With DFT (PBEsol), we obtain for a sheet of CoCrCl6 (+1% uniaxial strain along a shortest lattice vector) a net moment of 0.38 μB/atom.
Calculations on BiFeZr2Te2 in P-4m2, no. 115 with MACE-MPA-0 (machine-learned potential) yield a volume of 23.0 Å³/atom.
With PET-OMat-S+D3(BJ) (machine-learned potential), we obtain for CuNaH2S2 in Pccm, no. 49 (remark: doubtful: it relaxed to a cell whose proportions differ from the given one's by over 8%) a volume of 15.2 Å³/atom.
Calculations on tungsten trioxide in Pm-3m, no. 221 (-0.5% biaxial strain in the (001) plane) with DFT (r2SCAN) (remark: doubtful) yield a hole mass (harmonic mean over directions) of 1.641 m_e.